DFT results

According to HSE06 on r²SCAN geometries, a Ga atom (bonded to 4 O; 3.83 Å from the defect) at an O vacancy holding one H (charge -1; as H on metal; the missing O was bonded to 1 Ga and 2 Zn; nearest metals Zn at 1.5 Å, Zn at 2.1 Å, Ga at 2.7 Å, Ga at 2.9 Å and Ga at 3.4 Å) in non-crystalline Ga-Zn oxide of metal composition Ga:Zn = 1:1 (remark: such values missed their lab check; a learned potential made the glass; metals trap two of the electrons) has a C_Q (e²qQ/h) of ⁷¹Ga of 15.7 MHz.
At the HSE06 on r²SCAN geometries level, a Ga atom (bonded to 4 O; 3.46 Å from the defect) at interstitial H (charge +1; as a hydroxyl; nearest metals Ga at 2.3 Å, Zn at 2.6 Å, Zn at 2.6 Å, Ga at 3.0 Å and Zn at 3.3 Å) in amorphous Ga-Zn oxide (Ga:Zn = 2:1) (remark: such values missed their lab check; a learned potential made the glass) shows a C_Q (e²qQ/h) of ⁷¹Ga of -24.7 MHz.
According to r²SCAN, a Ga atom (bonded to 5 O; 3.06 Å from the defect) at interstitial H (charge -1; as a hydroxyl; nearest metals Ga at 2.2 Å, In at 2.6 Å, Ga at 2.8 Å, Ga at 2.8 Å and Ga at 3.1 Å) in non-crystalline In-Ga oxide of metal composition In:Ga = 1:5 (remark: such values missed their lab check; a learned potential made the glass; metals trap two of the electrons, and in HSE06 such forms are almost never as stable as charge +1; includes a lasting rearrangement of the glass) has a C_Q (e²qQ/h) of ⁷¹Ga of -14.0 MHz and an EFG tensor asymmetry of 0.77.
At the r²SCAN with semicore states level, a Ga atom (bonded to 4 O at 1.86 to 1.92 Å) in amorphous Ga-Zn oxide (Ga:Zn = 1:2) (defect-free, quenched sample 5) (remark: such values missed their lab check; a learned potential made the glass) shows a C_Q (e²qQ/h) of ⁷¹Ga of 25.1 MHz.
At the HSE06 on r²SCAN geometries level, a Ga atom (bonded to 5 O; 2.66 Å from the defect) at interstitial H (charge -1; as a hydroxyl; nearest metals Ga at 2.3 Å, Ga at 2.5 Å, Ga at 2.7 Å, Ga at 2.8 Å and Ga at 3.0 Å) in amorphous Ga2O3 (remark: such values missed their lab check; a learned potential made the glass; metals trap two of the electrons; includes a lasting rearrangement of the glass; the sign means little, as η is near 1) shows a C_Q (e²qQ/h) of ⁷¹Ga of 9.8 MHz.
According to r²SCAN, a Ga atom (bonded to 5 O; 3.70 Å from the defect) at an O vacancy with one H 3.1 Å away (charge -1; as H on metal; the missing O was bonded to 3 Ga; the metals nearest to the vacant site are Ga at 1.6 Å, Ga at 2.3 Å, Ga at 2.6 Å, Ga at 3.0 Å and Zn at 3.2 Å) in amorphous In-Ga-Zn oxide (In:Ga:Zn = 1:4:1) (remark: such values missed their lab check; a learned potential made the glass; it may ionize in a larger cell; metals trap two of the electrons, and in HSE06 such forms are almost never as stable as charge +1; includes a lasting rearrangement of the glass) has a C_Q (e²qQ/h) of ⁷¹Ga of 13.9 MHz and an EFG tensor asymmetry of 0.23.
According to r²SCAN with semicore states, a Ga atom (bonded to 4 O at 1.80 to 1.91 Å) (the highest in coupling of 3 such) in amorphous In-Ga oxide (In:Ga = 1:2) (defect-free, quenched sample 7) (remark: such values missed their lab check; a learned potential made the glass) has a C_Q (e²qQ/h) of ⁷¹Ga of 18.2 MHz.
At the r²SCAN level, a Ga atom (bonded to 5 O; 2.90 Å from the defect) at interstitial H (charge -1; as a hydroxyl; nearest metals Ga at 2.4 Å, Ga at 2.5 Å, Zn at 2.8 Å, Ga at 2.9 Å and Ga at 3.0 Å) in non-crystalline Ga-Zn oxide of metal composition Ga:Zn = 5:1 (remark: such values missed their lab check; a learned potential made the glass; metals trap two of the electrons; includes a lasting rearrangement of the glass) shows a C_Q (e²qQ/h) of ⁷¹Ga of 22.9 MHz and an EFG tensor asymmetry of 0.65.
At the LAK on r²SCAN geometries level, a Ga atom (bonded to 5 O; 3.13 Å from the defect) at interstitial H (charge -1; as a hydroxyl; nearest metals Ga at 2.3 Å, Ga at 2.4 Å, In at 2.7 Å, In at 2.8 Å and In at 3.0 Å) in amorphous indium gallium zinc oxide with an atomic ratio of In:Ga:Zn = 2:3:1 (remark: such values missed their lab check; a learned potential made the glass; metals trap two of the electrons, and in HSE06 such forms are almost never as stable as charge +1; includes a lasting rearrangement of the glass) shows a C_Q (e²qQ/h) of ⁷¹Ga of 10.2 MHz.
According to LAK on r²SCAN geometries, a Ga atom (with a share of the trapped electrons; neighbours O at 1.89, 1.89 and 1.96 Å; nearest metal Ga at 2.66 Å; 1.53 Å from the defect) at an O vacancy (charge 0; the missing O was bonded to 3 Ga; nearest metals Ga at 1.5 Å, Ga at 1.6 Å, Ga at 2.4 Å, In at 3.4 Å and Ga at 3.4 Å) in non-crystalline In-Ga oxide of metal composition In:Ga = 1:1 (remark: such values missed their lab check; a learned potential made the glass; the sign means little, as η is near 1) has a C_Q (e²qQ/h) of ⁷¹Ga of -16.1 MHz and an EFG tensor asymmetry of 0.92.
According to r²SCAN with semicore states, a Ga atom (bonded to 5 O at 1.85 to 2.23 Å) in amorphous indium gallium zinc oxide with an atomic ratio of In:Ga:Zn = 3:1:1 (defect-free, quenched sample 7) (remark: such values missed their lab check; a learned potential made the glass) has a C_Q (e²qQ/h) of ⁷¹Ga of 14.9 MHz.
At the r²SCAN with semicore states level, a Ga atom (bonded to 4 O at 1.82 to 1.84 Å) in amorphous indium gallium zinc oxide with an atomic ratio of In:Ga:Zn = 2:1:3 (defect-free, quenched sample 5) (remark: such values missed their lab check; a learned potential made the glass; the sign means little, as η is near 1) shows a C_Q (e²qQ/h) of ⁷¹Ga of 14.0 MHz.
According to r²SCAN, a Ga atom (bonded to 4 O; 3.87 Å from the defect) at an O vacancy holding one H (charge +1; as H on metal; the missing O was bonded to 1 In, 1 Ga and 1 Zn; nearest metals Ga at 1.8 Å, Zn at 2.3 Å, In at 2.6 Å, Ga at 3.2 Å and Zn at 3.3 Å) in amorphous indium gallium zinc oxide with an atomic ratio of In:Ga:Zn = 1:2:1 (remark: such values missed their lab check; a learned potential made the glass) has a C_Q (e²qQ/h) of ⁷¹Ga of 22.0 MHz and an EFG tensor asymmetry of 0.19.
According to HSE06 on r²SCAN geometries, a Ga atom (bonded to 5 O; 3.65 Å from the defect) at an O vacancy (charge +2; the missing O was bonded to 2 In and 2 Zn; nearest metals Zn at 2.2 Å, In at 2.2 Å, Zn at 2.6 Å, In at 2.6 Å and Ga at 3.3 Å) in amorphous In-Ga-Zn oxide (In:Ga:Zn = 5:1:6) (remark: such values missed their lab check; a learned potential made the glass) has a C_Q (e²qQ/h) of ⁷¹Ga of 18.9 MHz.